First-principles data

crystal  case  method  remark  result
amorphous phase of In-Ga-Zn-O with 1:3:2 cation stoichiometry  O atom (neighbours Zn at 1.98 Å (which has 5 O), In at 2.05 Å (5 O), In at 2.14 Å (6 O), In at 2.21 Å (6 O)), quenched, defect-free, sample ID 6, 1 eV broadening applied, energy calibrant: measured ZnO peak  r2SCAN with half a core hole  such values missed their lab check; a learned potential made the glass  E_onset (O K-edge, σ = 0.25 Mb) 531.97 eV; center of mass of the O K-edge XAS spectrum between 528 and 548 eV 538.95 eV; X-ray absorption peak energy E_p (O K edge, 1st of 3 peaks) 534.0 eV; E_peak (O K-edge XAS, 2nd of 3 peaks) 537.5 eV; O K-edge XAS peak energy E_peak (3rd of 3) 540.3 eV
bare Co(0001)  ordered monolayer of the phosphonic acid C10H6F17O3P (R-PO(OH)2 → RPO3H* + ½ H2, R = 1H,1H,2H,2H-perfluorodecyl), 2.72 molecules per nm², 1 per cell  rev-vdW-DF2  this kind of calculation missed its lab check; such changes were mostly too negative  change in work function after coating (Δφ) -0.80 eV
one adsorbed Mn atom on a (110)-oriented Cu substrate compressed by 1.5% along both in-plane directions  -  r2SCAN+rVV10  -  nearest-neighbor Cu distance at the saddle point of the minimum-barrier hop 2.38 Å; elevation above the unadsorbed surface's outermost atom at the activated state of the easiest hop 1.29 Å; Bader charge at the saddle point of the lowest-barrier hop 0.60 e; abs(m_s) of the adatom from Hirshfeld partitioning, saddle point of the lowest-barrier hop 4.70 μB
vitreous ZrSiO4  one H2 molecule, static geometry at the minimum-energy site of one simulation cell, centre 2.52 Å from the closest atom of the guest-free glass, closest contact H···O = 2.34 Å  r2SCAN+rVV10  a learned potential made the glass  harmonic vibrational frequency of the guest's highest mode with the glass atoms frozen 4260 1/cm; 2nd highest guest harmonic frequency in the frozen-host approximation 750 1/cm; 3rd highest harmonic frequency from the guest-only partial Hessian 520 1/cm; guest harm. vib. freq. (4th highest, glass fixed) 430 1/cm; guest harm. vib. freq. (5th highest, glass fixed) 300 1/cm; guest harm. vib. freq. (6th highest, glass fixed) 200 1/cm